At the r2SCAN level, an O atom (bonded to 2 Ga and 1 Zn; 3.15 Å from the defect) at interstitial H (charge +1; as a hydroxyl; nearest metals Ga at 2.3 Å, In at 2.5 Å, Zn at 2.5 Å, In at 2.8 Å and In at 3.4 Å) in am-InGaZnO4 (remark: such values missed their lab check; a learned potential made the glass; includes a lasting rearrangement of the glass) shows a ¹⁷O quadrupolar coupling constant C_Q of 5.99 MHz and a η_Q of 0.60.
According to LAK on r2SCAN geometries, an In atom (bonded to 4 O; to 5 O without the defect; 2.23 Å from the defect) at an O vacancy (charge 0; the missing O was bonded to 2 In and 1 Ga; nearest metals Zn at 1.5 Å, Ga at 1.8 Å, In at 2.2 Å, In at 2.4 Å and In at 3.7 Å) in amorphous In-Ga-Zn-O (In:Ga:Zn = 1:2:1) (remark: such values missed their lab check, which had only other elements; a learned potential made the glass) has a C_Q(¹¹⁵In) of -247 MHz.
At the HISS level, a regular Si-O bond adjacent to the Si4O5N2/Si(001) interface (1.4 Å into the amorphous Si4O5N2 from interface 1, total charge 0, reaction: among the atoms of Si-O + H2O, a step that breaks O-H and forms Si-O and O-H) (remark: one path at one site in one model; an end point may not be fully relaxed; not checked against measurements) shows an E_FS − E_IS of 0.84 eV.
According to rev-vdW-DF2, CH3CNHCH3* dissociation to CH3CNHCH2* + H* on the CoSi2(110) surface exposing both Co and Si (remark: not checked against measurements) has a Δ_rE for separately adsorbed species of -0.03 eV.
According to r2SCAN, a Fe_{Ga}-H_{i} pair in wurtzite GaN (net spin 5 μB at charge +1 and 4 μB at charge 0, in a metastable form at charge +1) (remark: the carrier changes its orbital on the way; one vibration describes it poorly; from an extrapolated curve; such barriers missed their lab check, and real ones can be far lower) has a classical barrier to electron trapping by the defect in charge state +1, from configuration-coordinate curves of 0.00 eV.
At the HSE06 level, vanadium substituting for hafnium in monoclinic HfO2 in P21/c (charge 0, spin 1/2, about C1 symmetry, nucleus: O with 1 V at 1.84 Å and 2 Hf at 2.14 to 2.18 Å, 1.84 Å from the atom with the most spin) shows a spin-up minus spin-down p occupation in the atom's PAW sphere of -0.022 electrons.
At the LDA level, perovskite SrZrO3 with 1 In for Zr and 1 Nb for Zr in 8 formula units (lowest arrangement found, stress-free, space group P-1, pseudocubic axes a ≤ b ≤ c, single domain at 0 K and fixed strain) (remark: not checked against measurements) shows an effective dielectric constant along the a axis over a ±1 MV/cm field range of 39.5, an induced polarization P_ind (1 MV/cm, E ∥ a) of 3.41 μC cm⁻² and an energy storage density at 1 MV/cm along the a axis of 1.71 J/cm³.
According to optB88-vdW//rev-vdW-DF2, the reaction Cu(dmap)* + H* → Cu* + Hdmap* on Al/Cu-terminated θ-CuAl2(101) (Hdmap: 1-dimethylamino-2-propanol, dmap: 1-dimethylamino-2-propoxide) (remark: this method puts whole depositions too far uphill) has a Δ_rE for separately adsorbed species of 0.82 eV.
At the ωB97M-V/SMD//B3LYP-D4 with no outer waters level, aqueous [RuO(SO4)(H2O)4] (octahedral, triplet, ligand bound by 1 sulfuryl O; ligand, in any protonation state: sulfate) shows an energy of the highest occupied molecular orbital of -9.454 eV, an ε_LUMO (orbital may be diffuse) of -0.548 eV, a continuum solvation free energy ΔG_solv of -298.6 kJ/mol and a μ of 23.64 D.
At the LDA level, t-ZrO2:Y (P42/nmc) with 12.5% Y on the cation sublattice and 3.12% charge-compensating V_O on the O sublattice (clamped to the polar phase's (001) plane at 0% biaxial strain, in its own lowest orientation, one quasi-random Zr28Y4O62 cell) (remark: the same calculation in r2SCAN+rVV10 missed its lab check; linear only in small fields) shows a direction-averaged clamped-strain static permittivity of 36.0, an out-of-plane static dielectric constant (constant strain, c axis in plane) of 39.2, a minimum principal value of the static relative permittivity tensor at fixed strain of 27.8, an intermediate principal component of the static permittivity tensor (clamped) of 35.9 and a largest principal static dielectric constant at fixed strain of 44.4.
At the r2SCAN level, an N vacancy with added F near the interface of HfO2 on GaN(0001) (1.5 Å into the GaN from interface 1, the Ga face, (0001), of GaN against HfO2) (remark: one site in one model; shallow levels aren't counted; includes a wider rearrangement of the stack; its depth differs with its charge) shows an equilibrium trap charge state with the Fermi level at E_v of GaN of 2 e and a stable charge q at the GaN conduction-band edge Fermi level position of 0.00 e.
According to ωB97M-V//r2SCAN+rVV10, the reaction Zn* + 2 F* + Si(CH3)3(OCH3)(g) → ZnF(OCH3)(g) + SiF(CH3)3(g) at the added Zn atom (originally bonded to 5 F) on ZnF2(110) with a single ZnF2 unit added (1.65 nm² cell) (remark: r2SCAN+rVV10 missed its lab check on which materials etch) has an overall reaction energy per atom removed of 2.28 eV.
At the DD-RSH-CAM level, B_{Se} in GeAsSe in Pnna (remark: a charge may not be stable) shows a (0/+) defect level above the top of the valence band of 1.25 eV and a (0/+) defect level below the bottom of the conduction band of 1.22 eV.
At the optB88-vdW//rev-vdW-DF2 level, the reaction SiH2Cl2* → SiHCl2* + H* on Si-terminated TaSi2(10-12) precovered with 7.9 Br per nm² (1.53 nm² cell) (remark: the same calculation in rev-vdW-DF2 missed its lab check on clean surfaces' barriers; the layer has a lower arrangement that the search missed; the surface itself rearranges; the layer rearranges into a higher form than its reference, and a lower one may exist; may include a further rebuilding of the surface; the barrier may be far too high, as the top wasn't joined to the reactant; no saddle, as the path falls straight to the products) shows an apparent activation energy along the proposed path, relative to the reactant in the gas phase of 1.36 eV.
At the r2SCAN+rVV10//rev-vdW-DF2 level, the reaction CHCHCCHCO* → CHCHCCH* + CO* on Ir(100) (remark: not checked against measurements) shows a Δ_rE for separately adsorbed species of -1.05 eV.
At the r2SCAN level, vacancy-assisted magnesium migration in MoN in Pnma (on Mo's site, paired with a vacancy of Mo, axes b < c < a) (remark: a structure wasn't relaxed in its final electronic state) shows a magnesium Bader net charge in the minimum-energy state of 1.72 e, a Mg magnetic moment in the lowest-energy configuration of 0 μB, a relaxation volume Ω_rel of the lowest-energy state of -5.0 Å³ and a shortest Mg–N interatomic distance in the most stable configuration of 2.13 angstrom.
At the harmonic transition-state theory on rev-vdW-DF2 level, the reaction RhCp(CO)2* → RhCp(CO)* + CO* on Rh(211) precovered with 7.3 CO per nm² (1.78 nm² cell) (remark: this method missed its lab check on clean surfaces' barriers; may be too fast, as any rise to the separated fragments isn't counted) shows a 200 °C forward rate constant, log10(k/s⁻¹) of 11.7, a 300 °C forward rate constant, log10(k/s⁻¹) of 11.9, a 400 °C forward rate constant, log10(k/s⁻¹) of 12.1 and a log10 of the reactive uptake coefficient at 300 °C, excluding site blocking by the layer of 0.0.
At the r2SCAN level, a Ga atom (with a share of the trapped electrons; neighbours O at 1.89, 1.89 and 1.95 Å; nearest metal Ga at 2.64 Å; 1.67 Å from the defect) at an O vacancy (charge 0; the missing O was bonded to 3 Ga; nearest metals Ga at 1.6 Å, Ga at 1.7 Å, Ga at 2.4 Å, Zn at 3.0 Å and Zn at 3.4 Å) in amorphous Ga-Zn oxide (Ga:Zn = 1:1) (remark: a learned potential made the glass) shows an increase in s-electron count within the atomic sphere relative to the same atom without the defect of 0.08.
According to collision-limit rate theory on PBE0-D3(BJ)//ωB97X-D3(BJ), the exchange reaction ScHBr2(g) + AlH3(g) → ScH2Br(g) + AlH2Br(g) (remark: not checked against measurements; no saddle was found, and the real rate may be far lower; the pair may be trapped as a complex) has a decadic logarithm of an upper limit on the reaction rate constant in cm³ per molecule per second at 100 °C in the high-pressure limit of -18.3, a decadic logarithm of an upper limit on the reaction rate constant in cm³ per molecule per second at 200 °C in the high-pressure limit of -16.2, a decadic logarithm of an upper limit on the reaction rate constant in cm³ per molecule per second at 300 °C in the high-pressure limit of -14.8 and a decadic logarithm of an upper limit on the reaction rate constant in cm³ per molecule per second at 400 °C in the high-pressure limit of -13.8.
At the rev-vdW-DF2//r2SCAN+rVV10 level, the ligand transfer F* + AlH(CH3)2 → H* + AlF(CH3)2, which hands H to a top Zr atom (originally bonded to 5 F and 3 O) on F-terminated m-ZrO2(-111) (18.0 F nm⁻²) (1.33 nm² cell) (remark: not checked against measurements; the product has a lower form; the starting site has a lower form; the surface is metastable, as it has a lower form) shows an E_rxn, isolated reactants to isolated products of 0.55 eV and an energy change on desorption of the gaseous product of 1.57 eV.
At the ωB97X-D3(BJ) level, the reactant complex of the gas-phase oxidative addition Rh(Me-amd)(CO)2 + N2H4 → Rh(Me-amd)(NH2)2(CO)2 (singlet; Me-amd: N,N'-dimethylacetamidinate) shows an internuclear distance R(N-N) of the bond that undergoes scission of 1.44 angstrom, a Mayer bond index of the scissile N–N bond of 1.08, an internuclear distance R(Rh–N) for the shorter bond formed on going from reactants to products of 2.12 angstrom, a bond order from Mayer analysis of the shorter Rh–N bond formed on going from reactants to products of 0.45, a Rh···N separation for the longer bond made in the reaction of 3.01 angstrom and a Rh–N bond order (Mayer) for the longer of the bonds formed in the reaction of 0.03.
At the r2SCAN with a full core hole level, an O atom (neighbours Zn at 1.92 Å (which has 4 O), Zn at 1.97 Å (4 O), Zn at 1.99 Å (4 O), In at 2.22 Å (6 O); 3.55 Å from the defect) at an O vacancy (charge 0; the missing O was bonded to 4 Zn; nearest metals Zn at 1.6 Å, Zn at 1.7 Å, Zn at 1.8 Å, Zn at 2.4 Å and Zn at 3.4 Å) in amorphous In-Zn oxide (In:Zn = 1:2) (1 eV broadening, energy scale calibrated to ZnO's measured peak) (remark: not checked against measurements; a learned potential made the glass) shows an O K-edge absorption cross section at the 1st of 2 peaks of 0.98 Mb and an O K-edge XANES peak height (absolute cross section, 2nd of 2 peaks) of 0.88 Mb.
At the optB88-vdW on rev-vdW-DF2 geometries level, an ordered monolayer of the thiol C6H6S (R-SH → RS* + ½ H2, R = phenyl) on bare Nb(110) substrate (remark: not checked against measurements; a small difference, which magnifies errors; at one density or more, a ring has leant over, and binds through its carbons) shows an incremental reaction energy per added molecule (3.72 → 4.34 nm⁻², negative if exothermic) of -2.4 eV.
At the r2SCAN on r2SCAN+rVV10 geometries level, intact adsorbed HCOOH on hydroxylated hexagonal La2O3(0001), with 10.0 OH per nm² (coverage 0.83 per nm²) (remark: one of several forms of this termination; the surface is metastable, as it has a lower form; at best metastable, as a reacted form is lower; a bond of the surface opens) shows an adsorbate-induced VL shift vs. the surface before adsorption of 0.37 eV.